We ran r2SCAN on Ag<sub>2</sub>LaBa<sub>2</sub> in Pmma (remark: the magnetic order is undecided) and found that its max. atomic moment is 0.26 μ_B, its magnetisation μ<sub>0M</sub> is 0.00 T and its abs(P(E<sub>F</sub>)) is 1 %.